Computed values

We ran GGA-PBE on manganese metagermanate [R3c, No. 161] (ε_biax = -1.2% in the (0001) plane) and found that its magnetization M is 0.00 μB/atom.